DFT (PBEsol) gives the (101) facet of stishovite (silicon(IV) oxide) in P42/mnm, tetragonal (slab thickness = 6.8 Å) an EA of 2.65 eV. When SiO2 (amorphous) is measured, the electron affinity is 0.9 eV (300 K, approximate).
DFT (PBE) predicts that an atomically thin sheet of Cr2Si2TeS5 (remark: not the ground state) has an avg. NN distance rNN of 2.255 Å, an out-of-plane distance between the outermost atoms of 3.457 Å, a lattice parameter a of 6.116 Å, a unit-cell edge length b of 10.46 Å, an avg. distance from Te to its 3 NNs of 2.692 Å and an avg. distance from S to its 3 NNs of 2.365 Å.